Compound & Symmetry & Theory & Atomic volume [A^3/atom] \\
\hline
NbCdI4 & C2/m & DFT-LDA & 31.4 \\